First-principles data

| crystal | case | method | remark | oxygen-17 quadrupolar coupling C_Q [MHz] | electric field gradient asymmetry parameter |
|---|---|---|---|---|---|
| InGaZnO₄ in a low-density amorphous state at 5.24 g/cm³ | O atom (of a hydroxyl; neighbours In at 2.22 Å (which has 5 O), In at 2.25 Å (6 O), In at 2.30 Å (5 O); H at 0.969 Å; 0.97 Å from the defect) at interstitial H (charge +1; as a hydroxyl; nearest metals In at 2.6 Å, In at 2.7 Å, In at 2.7 Å, Zn at 2.7 Å and Zn at 3.6 Å) | HSE06 on r2SCAN geometries | such values missed their lab check; a learned potential made the glass | -6.27 | 0.46 |